| compound | space group | system | theory | remark | ΔHf (EF = E_VBM + Eg/2) [eV] |
|---|---|---|---|---|---|
| hexagonal MoTe2 | - | antisite Te on the Mo sublattice, growth conditions giving the lowest defect formation energy | r²SCAN+rVV10 with HSE06 band edges | - | 2.95 |
| BaZrO3 | I4/mcm | substitutional La impurity at the Ba site, growth conditions giving the lowest defect formation energy | r²SCAN with HSE06 band edges | further charges may be stable | -1.42 |
| Ca4Al2Si2O11 | C2 | substitutional N impurity at the O site, 4c site at fractional coordinates (0.02, 0.79, 0.75), growth optimized for forming this defect | r²SCAN with HSE06 band edges | - | 0.99 |
| Y3CuO6 | P-1 | native Y interstitial, chemical potentials set by the host's decomposition products | r²SCAN with HSE06 band edges | further charges may be stable | 2.61 |